Calculated properties

Q: What does r2SCAN meta-GGA give for the (0001) surface of KMn4Se8 (R-3m)?
A: The work function is 2.94 eV.

Q: What does r2SCAN+rVV10 give for tetragonal In8Se (110) (I4/mmm)?
A: The work function is 3.83 eV.